Calculated properties

Task: estimate the r2SCAN with a full core hole result for an O atom (of a hydroxyl; neighbours Ga at 1.87 Å (which has 4 O), In at 2.22 Å (6 O); H at 0.980 Å; 0.98 Å from the defect) at interstitial H (charge +1; as a hydroxyl; nearest metals Ga at 2.4 Å, In at 2.7 Å, Ga at 2.8 Å, Zn at 2.9 Å and Ga at 2.9 Å) in amorphous InGaZnO4 of low density (5.53 g/cm³) (1 eV broadening, energy scale calibrated to ZnO's measured peak) (remark: not checked against measurements; a learned potential made the glass).
Answer: X-ray absorption cross section at the single peak of the oxygen K edge 1.43 Mb